DFT results

- Ga vacancy point defect near the junction of GaN(0001) and Al0.25Ga0.75N lattice-coherent with it in the plane, 1.0 Å into the Al0.25Ga0.75N from interface 2, the N-face (000-1) of GaN against Al0.25Ga0.75N, site bonded to 4 N: hybrid DFT (HSE06) (remark: one site in one model; shallow levels aren't counted; the defect moves or rebonds away from this site) q(EF = E_VBM), GaN 4 e, q(EF = E_CBM), GaN -3 e